Q: What does hybrid DFT (HSE06) give for LiYbCu2P2 (P-3m1)?
A: The density of states N(E) averaged over approximately E<sub>F</sub> ± 0.4 eV is 0.380 states/eV per atom.

Q: What does DFT (LDA) give for the titanium tin tantalum selenide TiSnTaSe<sub>6</sub> (P3m1)?
A: The density of states N(E) averaged over approximately E<sub>F</sub> ± 0.4 eV is 0.368 states/eV per atom.

Q: What does mBEEF give for Zn<sub>Au</sub> (next to 9 Au and 1 In) in Au<sub>5</sub>In intermetallic (P4/mmm) (site fraction 1/20)?
A: The density of states N(E) averaged over approximately E<sub>F</sub> ± 0.4 eV is 0.330 states/eV per atom.

Q: What does hybrid DFT (HSE06) give for Ni<sub>Pt</sub> in Pt<sub>2</sub>Sn intermetallic (I4/mmm) (site fraction 1/16)?
A: The density of states N(E) averaged over approximately E<sub>F</sub> ± 0.4 eV is 0.300 states/eV per atom.